Calculated properties

formula	space group	system	method	remark	result
electron-impact cracking of SnHI3 gas to SnI3⁺ + H + 2e⁻	-	-	PBE0-D3(BJ)//ωB97X-D3(BJ)	not checked against measurements	minimum energy thermochemically required for the reaction at 0 K 10.23 eV
monoclinic ZrO2	P21/c	H-H pair (H(i)–H(i)), charge +1, spin 1/2, about C1 symmetry, nucleus: Zr with 7 O at 2.13 to 2.25 Å and 1 H at 2.39 Å, with the most spin	HSE06	hardly checked against measurements for such a metal; this charge is never the stable one; much of the isotropic part may be the PAW potential's error; the isotropic part is numerically unsure by about 3 MHz; the orbital term is left out, and may be large; the isotropic part lacks core polarization	smallest-magnitude principal value of the ⁹¹Zr hyperfine tensor 41.4 MHz; zirconium-91 principal hyperfine coupling (intermediate in magnitude) 66.0 MHz; ⁹¹Zr hyperfine interaction tensor eigenvalue of greatest magnitude 81.7 MHz
P-4m2 Si3Ge doped with 1.5×10²¹ cm⁻³ Sb (12.5% of the Ge sites)	-	ordered alloy, periodically repeated neutral dopants, lattice constants fixed at the undoped r2SCAN values, no SOC	HSE06 on r2SCAN geometries	this method missed its lab check; the sampled k-points may miss some valleys	optical mass of the pristine host at the same free-electron density with compensating jellium 0.438 m_e; bare plasma energy of the jellium-doped host at the same electron density 2.18 eV
magnesium- and titanium-codoped wurtzite GaN, with 16.7% and 16.7% of cation sites occupied, respectively	-	(0001) film, in-plane biaxial strain 0%, a single quasi-random Ga32Mg8Ti8N48 configuration	r2SCAN+rVV10	this method missed its lab check	ε_∞ perpendicular to c 5.79; optical dielectric constant along the c-axis 6.02
elementary step CH2OH(ad) → CH2(ad) + OH(ad) on ε-TaN(10-11) terminated by N atoms	-	-	rev-vdW-DF2	not checked against measurements	ΔE of reaction with adsorbates at infinite separation -2.12 eV
gas-phase dissociation Ir(acac)(CO) → Ir(acac) + CO	-	acac: acetylacetonato	B2GP-PLYP-D3(BJ)//ωB97X-D3(BJ)	not checked against measurements	bond dissociation energy (BDE) at 0 K 3.26 eV
amorphous phase of InGaZnO4 (3 K/ps quench)	-	O atom (bonded to 2 Ga and 1 Zn; 3.40 Å from the defect) at interstitial H (charge +1; as a hydroxyl; nearest metals Zn at 2.6 Å, Ga at 2.6 Å, Zn at 2.7 Å, In at 2.8 Å and In at 3.2 Å)	r²SCAN	not checked against measurements; a learned potential made the glass; includes a lasting rearrangement of the glass; without the cell's charged background, about 0.2 eV higher per unit of positive charge; with the core hole its sign may differ	initial-state oxygen 1s core-electron binding energy minus its mean value in the film without defects 0.38 eV; initial-state contribution to the O 1s binding energy shift, referenced to the same atom with no defect present 0.24 eV
4-atom Ir cluster on the Rh(111) surface	-	lowest-energy flat-lying configuration	PBEsol	-	minimum Ir–Ir distance within the cluster 2.40 Å; shortest bond length to surface Rh 2.46 Å; Bader charge transfer from the cluster to the support (positive when the cluster loses electrons) -0.18 e; μ_spin(cluster), Hirshfeld 0.0 μB; binding energy of the cluster to the surface, relative to the free cluster in the same frozen geometry (positive if bound) 11.71 eV
Ta-substituted In2O3 (Ia-3, 6.25% of the In sublattice, dopant concentration 1.9×10²¹ cm⁻³)	-	periodic array of neutral dopants, site beside 6 O, at the undoped r2SCAN lattice, site symmetry 2	r²SCAN	not checked against measurements; another form is close in energy, and other methods may prefer it	relative change in lattice parameter per unit dopant concentration 2.33 Å³; calculated ΔE_g from dopant-induced strain only -0.076 eV
CNH2 on MnP-type RhSi(011), Si-terminated, in the b < a < c axis setting	-	-	RPBE//rev-vdW-DF2	the same calculation in rev-vdW-DF2 missed its lab check	formation energy relative to CH4(g), NH3(g) and H2(g) 2.59 eV
rutile TiO2 with 1 Ge for Ti in 8 formula units	-	(110) film clamped to the lattice of SnO2, space group P1	r2SCAN+rVV10	not checked against measurements; for one orientation of the dopants	energy of the strained cell relative to the stress-free cell 322.7 meV per formula unit; average in-plane stress σ_avg (> 0 for tension) 19.1 GPa; film in-plane strain set through the basal cell parameter (positive in tension) 4.01 %; in-plane strain imposed via lattice parameter c (positive = tensile) 8.70 %
zinc- and hafnium-codoped wurtzite AlN, with 12.5% and 12.5% of cation sites occupied, respectively	-	stress-free, single Al36Zn6Hf6N48 special quasirandom structure, lowest-barrier path found without constraints for polarization reversal in 48 formula units	LDA	not checked against measurements	energy barrier for polarization reversal 70.3 meV per formula unit
polar orthorhombic (Pca21) Hf0.5Zr0.5O2 with Gd on 6.25% of the cation sites and compensating vacancies on 1.56% of the O sites	-	ε = -3% (biaxial), (001) film, Hf15Zr15Gd2O63 SQS supercell, uniform P reversal along the tetragonal-mediated path	r2SCAN+rVV10	4f levels left out	V_TS per cation 32.54 Å³; calculated VBM–CBM gap (at the transition state) 4.0 eV
amorphous 5:1:3 indium-gallium-zinc oxide	-	O atom (neighbours Zn at 2.07 Å (which has 4 O), In at 2.13 Å (5 O), In at 2.17 Å (6 O), In at 2.18 Å (6 O)), sample 4, generated by quenching, no defect introduced, smeared by 1 eV, energy axis anchored to the peak position measured for ZnO	LAK with a full core hole on r2SCAN geometries	not checked against measurements; a learned potential made the glass	cross section at the 1st of 2 maxima in the O K-edge NEXAFS spectrum 0.92 Mb; oxygen K-edge photoabsorption cross section at peak 2 of 2 0.68 Mb
YAl3N4	Cm	F atom occupying a N lattice site (F(N)), ordered-alloy cell, site 2a, Al coordination number 4, mean interatomic distance to these Al atoms 2.02 Å	r²SCAN	this charge state isn't settled	net atomic charge of F from Bader analysis, defect charge state +2 -0.96 e; net atomic charge of F from Bader analysis, defect charge state 0 -1.03 e
Si–N bond cleavage by aqueous OH⁻ in the silicon nitride cluster model Si(NHSiH3)2(NH2)-NHSiH3	-	associative pathway, 3 additional explicit waters, etchant concentration 1 mol/L	B3LYP-D4/C-PCM	this method missed its lab check; ωB97M-V's Si-N barriers are far below those from measured etch rates	ΔG at 25 °C from the lower to the upper of the two points defining the ωB97M-V barrier 74.2 kJ/mol
CoSi2	Fm-3m	[100](001) slip, interlayer gap 1.29 Å at the cut, pre-compressed by 3% along the slip-plane normal, stress held constant and its work counted	RPBE on r2SCAN geometries	not checked against measurements	unstable stacking energy, atoms relaxed laterally as well as along the fault normal 1925 mJ/m²
m-HfO2(-111) surface with mixed hydroxylation, 2.3 bridging and 2.3 terminal OH per nm²	-	reaction (O)2Hf(NMe2)2* + H2O → (O)2Hf(NMe2)(OH)* + HNMe2 (co-reactant's ligand exchange; following O-H* + Hf(NMe2)4 → O-Hf(NMe2)3* + HNMe2 and then O-H* + O-Hf(NMe2)3* → (O)2Hf(NMe2)2* + HNMe2; the grafted Hf is bonded to four O of the surface), 1.31 nm² supercell	rev-vdW-DF2//r2SCAN+rVV10	r2SCAN+rVV10 missed its lab check on barriers; the barrier may be largely the molecule's release from another site	surface reaction barrier from the adsorbed reactant, E_act 0.73 eV; E_TS − E(separated reactants) -0.58 eV; reverse activation barrier measured from the adsorbed final state 0.98 eV; energetic span of the reaction path, desorption included (largest rise from any state to a later one) 1.10 eV
AlMe2Cl adsorbed on bare Si(100), with buckled dimers (p(2×2))	-	undissociated, 0.85 molecules/nm²	ωB97M-V//r2SCAN+rVV10	the same calculation in r2SCAN+rVV10 missed its lab check; partly dissociated, with a bond stretched by over 18%; at best metastable, as a reacted form is lower in r2SCAN+rVV10	adsorption energy with respect to 1/2 (AlMe2Cl)2(g) -1.38 eV
one Ta atom on free-standing monolayer 1T-PtS2 with two S vacancies, one in each face and as close as they can be	-	-	RPBE on r2SCAN+rVV10 geometries	the same calculation in r2SCAN+rVV10 missed its lab check; the empty opening is metastable; a lower state that displaces an atom of the sheet isn't counted	binding energy at the most stable site, relative to the free atom (positive = bound) 7.64 eV
reaction MoH(Cp)* → MoH* + (Cp)* on Si-terminated hexagonal MoSi2(10-11)	-	-	harmonic transition-state theory on r2SCAN+rVV10//rev-vdW-DF2	the same calculation in rev-vdW-DF2 missed its lab check on barriers; the saddle has no imaginary mode on a rigid slab	lg(k_fwd/s⁻¹) at 200 °C -17.7; lg(k_fwd/s⁻¹) at 300 °C -12.3; lg(k_fwd/s⁻¹) at 400 °C -8.5; log10(k_rev/s⁻¹) at 300 °C, per site at unit coverages 8.1
gas-phase ion-pair formation e⁻ + TiCp2Cl2 → TiCp2Cl⁺ + Cl⁻ + e⁻	-	-	B2GP-PLYP-D3(BJ)//ωB97X-D3(BJ)	not checked against measurements	minimum energy thermochemically required for the reaction at 0 K 6.43 eV
gas-phase dissociative ionization e⁻ + BH2(OtBu) → BH2⁺ + OtBu + 2 e⁻	-	-	ωB97M-V//ωB97X-D3(BJ)	not checked against measurements	minimum energy thermochemically required for the reaction at 0 K 14.22 eV
gas-phase reaction SiF4 + NH3 → SiF3(NH2) + HF	-	-	transition-state theory on ωB97M(2)//PBE0-D3(BJ)	not checked against measurements; the barrier from the reactants' complex may be much higher	log10 k_eff (s⁻¹) per molecule at 100 Pa co-reactant pressure and 200 °C -9.1; log10 k_eff (s⁻¹) per molecule at 100 Pa co-reactant pressure and 300 °C -6.9; log10 k_eff (s⁻¹) per molecule at 100 Pa co-reactant pressure and 400 °C -5.4